Calculated properties

crystal	space group	system	theory	remark	result
tetragonal BaZn2AlSn	I4mm	(100) face, 11.5 Å film	r2SCAN	-	WF 3.51 eV
monoclinic InGa6As7	Cm	Bi replacing As (site 5 of 7), 1 in 21	r2SCAN+SOC	doubtful: it includes the strain energy of another functional's geometry	energy of substitution 1.29 eV
rhombohedral SrPbSe2	R-3m	neutral Cu at an interstitial site, 28-atom cell, from the pure elements	MACE-MPA-0 (machine-learned potential)	-	E_f 1.42 eV
In8Te2Se3S3	-	neutral Se-on-In antisite defect (site 7 of 8) in a sheet, 32-atom cell	HISS	doubtful: the cell, or its vacuum, may be too small for this result	valence band maximum below the vacuum level 6.04 eV
In2GaAl3As6	P1	Zn substituting for Al (site 2 of 3), 1 in 12	PBEsol	doubtful	energy of substitution 0.97 eV
orthorhombic Cs4Ag2PBi	Amm2	neutral Bi vacancy defect, 32-atom cell	r2SCAN	-	theoretical max. energy gap near E_F 1.007 eV; theoretical energy of the lowest unoccupied state relative to the highest occupied state 0.000 eV
Cs2PuO2Cl4	C2/m	(001) surface, 17.7 Å film	PBEsol	-	conduction band minimum below the vacuum level 5.41 eV
Lu2Ir2O7	Fd-3m	S substituting for O (next to 4 Lu), 1 in 28	PBEsol	-	electronic DOS in a window of about ±0.4 eV centered on the Fermi energy 0.427 states/eV per atom